| Formula | Space group | System | Functional | Remark | Surface energy [J/m²] |
|---|---|---|---|---|---|
| Pt2Mo-type VNi2 | Immm | (001) surface, 11.3 Å film | PBE | doubtful: it includes the strain energy of another functional's geometry | 2.68 |